Simulation summary

Task: estimate the RPBE result for a (0001)-oriented hexagonal Hf2CP surface in P6_3/mmc (slab: large).
Answer: adsorption energy of H by RPBE -1.233 eV

Task: estimate the r2SCAN meta-GGA result for monoclinic ZnAuCu4 in P2_1/m.
Answer: net magnetic moment 0.00 μB/atom

Q: What does r2SCAN+U give for orthorhombic Mn2PbF6 in Pnma?
A: The bulk modulus is 71 GPa.

Task: estimate the r2SCAN+rVV10, against HSE06's band edges result for Se-site As (As_Se) in tetragonal ordered Mg0.4Cd0.6Se in I-4m2.
Answer: defect's acceptor level, above the valence-band top 1.03 eV and defect's deepest level, from the nearer band edge 1.03 eV

Task: estimate the r2SCAN meta-GGA result for tetragonal Ni2SrSb2 in I4/mmm.
Answer: net magnetic moment 0.00 μB/atom

Q: What does r2SCAN meta-GGA give for Y in dilute solid solution in orthorhombic Hf15YN8 in Imm2?
A: The heat of solution of the dopant is 0.74 eV, the heat of solution of the dopant at saturation is 0.87 eV, the change of volume by one atom of the dopant is 6.0 Å³ and the binding energy of the dopant with a vacancy is -0.02 eV.

Task: estimate the r2SCAN meta-GGA result for a (211)-oriented CsCl-type OsTi surface.
Answer: surface energy 3.40 J/m2

Task: estimate the r2SCAN meta-GGA result for a neutral Pd vacancy in Gd2PdAl3 in P21/m (Pd-rich).
Answer: formation energy 2.73 eV